compound & symmetry & system & theory & ionization potential [eV] \\
\hline
RbPb2AsBr2 & P-6m2 & (11-20) surface, 8.6 Å film & LDA & 4.36 \\